| compound | method | remark | result |
|---|---|---|---|
| Mo(110) coating on Nb2O5(110) | r2SCAN+rVV10 | this method failed a lab check: a work of adhesion's change between two substrates | work of separation 1.87 J/m²; work of adhesion (at most twice the metal's surface energy) 1.87 J/m²; contact angle 117 degrees |
| I-42d CaGeN2(001) on P21/c La2Si2O7(011), fit 2 | r2SCAN+rVV10 with HSE06 band edges | - | valence offset (film less substrate) 2.58 eV; conduction offset (film less substrate) -0.359 eV |